First-principles data

At the PET-OMAD-S (machine-learned potential) level, Sc2InAl2N5 (R-3m) (under an applied pressure of 12 GPa) shows a mean lattice thermal conductivity at 300 K of 19.04 W/(m K), a lattice thermal conductivity across the c axis at 300 K of 21.84 W/(m K), a lattice thermal conductivity along the c axis at 300 K of 13.43 W/(m K) and a mean lattice thermal conductivity at 300 K with a single isotope of each element of 19.05 W/(m K).